Simulation summary

compound & symmetry & case & theory & result \\
\hline
rutile SnO$_{2}$ & P4$_{2}$/mnm & sheared by +4.5% between the [100] and [001] axes & vdW-DF-C09 & energy relative to the unstrained cell 6.257 meV/atom; shear stress 3.467 GPa \\
tetragonal SiS2 & I-42d & +1% uniaxial strain along [100] & PET-OMat-S (machine-learned potential) & energy relative to the unstrained cell 0.215 meV/atom; uniaxial stress, positive in tension 0.300 GPa \\
Rb$_{2}$NaInI$_{4}$ (rubidium sodium indium iodide) & P2/m & biaxially strained by +0.75% in the (100) plane & PET-OMAD-S+D3(BJ) (machine-learned potential) & energy relative to the unstrained cell 0.257 meV/atom; mean in-plane stress, positive in tension 0.133 GPa \\
wurtzite CdO & P6$_{3}$mc & ε = +2% along [1$\bar{1}$00], all other strain components zero & vdW-DF & energy relative to the unstrained cell 2.523 meV/atom; uniaxial stress, positive in tension 2.323 GPa \\
SiSn & P$\bar{6}$m2 & biaxially strained by +0.8% in the (0001) plane & SOGGA11 & energy relative to the unstrained cell 1.340 meV/atom; mean in-plane stress, positive in tension 1.061 GPa \\
W5Ag & Cmmm & +2% biaxial strain in the (001) plane & EAM (force field) & energy relative to the unstrained cell 17.36 meV/atom; mean in-plane stress, positive in tension 8.164 GPa \\
Li$_{2}$MgBr$_{4}$ (lithium magnesium bromide) & Cmmm & sheared by +2.25% between the [100] and [001] axes & vdW-DF3-opt1 & energy relative to the unstrained cell 0.461 meV/atom; shear stress 0.289 GPa \\
NaGeCl$_{3}$ & R3c & biaxially strained by +1.5% in the (0001) plane & GAM & energy relative to the unstrained cell 0.243 meV/atom; mean in-plane stress, positive in tension 0.239 GPa \\
Cu$_{2}$CdGeTe$_{4}$ & I$\bar{4}$2m & uniaxially strained by -0.8% along [001] & r2SCAN & energy relative to the unstrained cell 0.214 meV/atom; uniaxial stress, positive in tension -0.298 GPa \\
SrCa$_{3}$S$_{4}$ (strontium calcium sulfide) & P4/mmm & ε = +1.5% along [110], all other strain components zero & r2SCAN & energy relative to the unstrained cell 2.113 meV/atom; uniaxial stress, positive in tension 1.789 GPa \\
Ba2Mg2SeS3 & Pmm2 & +1% uniaxial strain along [001] & PBEsol & energy relative to the unstrained cell 0.639 meV/atom; uniaxial stress, positive in tension 0.800 GPa \\
InAl2PAs2 & I-4m2 & -3% uniaxial strain along [110], other dimensions held & PET-MAD-S 1.6 (machine-learned potential) & energy relative to the unstrained cell 6.843 meV/atom; uniaxial stress, positive in tension -3.087 GPa \\